Computed values

Ru/Co(0001) (single adatom, B step, triangular microfacet) was studied in transition-state theory on r2SCAN+rVV10 with RPBE's prefactor (remark: this method missed its lab check on barriers; only a scale, as the barrier is under 3 kT), where its rate per path of hopping on the terrace (25 °C) equals 3.8e+11 s⁻¹, its rate per path of hopping on the terrace (100 °C) equals 5.3e+11 s⁻¹, its rate per path of hopping on the terrace (250 °C) equals 7.7e+11 s⁻¹ and its rate per path of hopping on the terrace (400 °C) equals 9.5e+11 s⁻¹.
Within B2GP-PLYP-D3(BJ)//ωB97X-D3(BJ), the gas-phase dissociation Ga(C5Me5)Me2 → GaMe2 + C5Me5 (remark: not checked against measurements) is found to have a bond dissociation energy at 0 K of 2.87 eV.
Within RPBE-D3//r2SCAN+rVV10, BCl3 on an amorphous Al2O3 film surface with [OH] = 7.2 nm⁻² (coverage 0.90 × 10¹⁴ cm⁻², molecular state) (remark: not checked against measurements; one small patch, and a learned potential made the glass; the surface is metastable, as it has a lower form; a bond of the surface opens) is found to have an adsorption energy (negative if bound) of -1.48 eV.
Within ωB97M-V/C-PCM//B3LYP-D4, aqueous Si-O scission with the H3PO4/H3O⁺ pair as the etchant (Si(OSiH3)2F-OSiH3 cluster for SiO2) (with 3 extra water molecules treated explicitly, 1 mol L⁻¹ preassembled etchant, via an associative pathway) (remark: this method missed its lab check; the change with temperature is unreliable) is found to have a log10 of the Eyring rate per bond in s⁻¹ (80 °C, 1 mol/L of preassociated etchant) of 1.1 and a log10 of the Eyring rate per bond in s⁻¹ (160 °C, 1 mol/L of preassociated etchant) of 1.3.
monoclinic (P21/c) Hf0.5Zr0.5O2 with Si on 6.25% of the cation sites (clamped to the polar phase's (001) plane at +3% biaxial strain, in its own lowest orientation, one quasi-random Hf15Zr15Si2O64 cell) was studied in DFT-LDA (remark: not checked against measurements), where its mean static permittivity (at fixed strain) equals 18.1, its static permittivity normal to the film (at fixed strain, with its long axis in the film's plane and its twofold axis in the film's plane) equals 19.7, its mean optical permittivity equals 5.01, its lowest principal static permittivity (at fixed strain) equals 15.9, its middle principal static permittivity (at fixed strain) equals 18.6 and its highest principal static permittivity (at fixed strain) equals 19.7.
HfGa (space group Pbcm) (r2SCAN structure, axes c < b < a) was studied in DFT (PBEsol), where its product ρλ of resistivity and mean free path (constant mean free path, along a) equals 66.4 ×10⁻¹⁶ Ω m², its product ρλ of resistivity and mean free path (constant mean free path, along b) equals 32.9 ×10⁻¹⁶ Ω m², its product ρλ of resistivity and mean free path (constant mean free path, along c) equals 17.0 ×10⁻¹⁶ Ω m² and its product ρλ of resistivity and mean free path (constant mean free path, from the conductivity's mean over directions) equals 28.7 ×10⁻¹⁶ Ω m².
an intermediate of the gas-phase ligand exchange Ti(CH3)Cl3 + Al(CH3)3 → Ti(CH3)2Cl2 + Al(CH3)2Cl (singlet, with both the old and the new bonds) was studied in ωB97M-V//ωB97X-D3(BJ) (remark: not checked against measurements), where its enthalpy at 298 K relative to the separated reactants equals -26.5 kJ/mol.
Co(CO)2 adsorbed on Co/Si-terminated CoSi(100) was studied in rev-vdW-DF2 (remark: this method missed its lab check), where its formation energy (against Co(s), CH4(g), H2O(g) and H2(g)) equals 2.27 eV.
Within harmonic transition-state theory on r2SCAN+rVV10//rev-vdW-DF2, CFC(O)O* dissociation to CC(O)O* + F* at the (0001) surface of ruthenium (remark: the same calculation in rev-vdW-DF2 missed its lab check on barriers) is found to have a log10 of the forward rate constant in s⁻¹ (200 °C) of 9.6, a log10 of the forward rate constant in s⁻¹ (300 °C) of 10.2, a log10 of the forward rate constant in s⁻¹ (400 °C) of 10.7 and a log10 of the backward rate constant in s⁻¹ (300 °C, per site at unit coverages) of -0.2.
Within hybrid DFT (HSE06), Bi on Ga's site in β-Ga2O3 (space group C2/m) (in its lowest form at each charge) (remark: not checked against measurements) is found to have a relaxation volume (charge +2, Fermi level at the valence band top) of 10.6 Å³, a relaxation volume (charge +2, Fermi level at the conduction band bottom) of 25.4 Å³, a slope of the formation energy with tensile biaxial strain in the (001) plane (charge +2, Fermi level at the valence band top) of -163 meV/% and a slope of the formation energy with tensile strain under uniaxial stress along [100] (charge +2, Fermi level at the valence band top) of -17 meV/%.
the Zr + Pb system (two neutral atoms in free space) (lowest electronic state found, classical scattering, repulsive part of the potential, Pb projectile on a stationary Zr target, lab-frame energy) was studied in scalar-relativistic r2SCAN (remark: not checked against measurements), where its nuclear stopping cross section (at 327 eV) equals 801 eV Å², its nuclear stopping cross section (at 981 eV) equals 1520 eV Å², its nuclear stopping cross section (at 3271 eV) equals 2880 eV Å² and its nuclear stopping cross section (at 9814 eV) equals 4770 eV Å².
Within r2SCAN+rVV10//rev-vdW-DF2, the reaction C2H5* → CH3CH* + H* on Al/Ni-terminated NiAl(110) (remark: the same calculation in rev-vdW-DF2 missed its lab check) is found to have an activation barrier from the adsorbed reactant of 0.67 eV.
Within hybrid DFT (HSE06), the P_Si-H_i associate in beta-Si3N4 (space group P6_3/m) (overall spin moment 1 μB when the defect charge is -1, 0 μB when it is -2) (remark: it has rearranged away from the named sites; one charge is never the lowest (negative U)) is found to have a transition level above valence band (-1/-2) of 4.12 eV and a transition level below conduction band (-1/-2) of 1.65 eV.
The reaction O-H* + Hf(MeCp)2Me(OMe) → O-Hf(MeCp)2(OMe)* + CH4 (Hf(MeCp)2Me(OMe) = methoxo(methyl)bis(methylcyclopentadienyl)hafnium) on model native oxide of Mo: a-MoO3, 4.1 OH nm⁻² (in-plane cell area 1.46 nm²) was studied in HSE06-D3(BJ)//r2SCAN+rVV10 (remark: r2SCAN+rVV10 missed its lab check on barriers; a lower, reacted state exists; an electron probably moves on adsorption; from a constrained structure, not a true saddle; one patch of a glass that a learned potential made), where its activation barrier (from the adsorbed state) equals 0.99 eV.
Within DFT (r2SCAN), 1.3×10²¹ cm⁻³ P-doped SiC (polytype 4H, P63mc, C-site dopant fraction 2.78%) (periodically repeated neutral dopants, h site coordinated by 4 Si, r2SCAN lattice constants of the pristine host, site symmetry 3m, no SOC) (remark: not checked against measurements; another form is close in energy, and other methods may prefer it) is found to have a Fermi level above the conduction band edge (undoped host with as many electrons in rigid bands) of 0.378 eV and a density of states at the Fermi level (undoped host with as many electrons in rigid bands) of 7.7e+21 per eV per cm³.
nitrogen incorporated in place of oxygen in an amorphous oxide of In, Ga and Zn in the atomic ratio 2:1:2 (O site originally coordinated by two Ga (1.78, 1.91 Å) and one In (2.15 Å), Fermi level at the CBM, referenced to ½N2 and ½O2) was studied in DD-PBE0 (remark: a learned potential made the glass; not checked against measurements, and a related check on crystals missed; one site in one model), where its formation energy (charge +1) equals 5.72 eV and its formation energy (charge -1) equals 4.19 eV.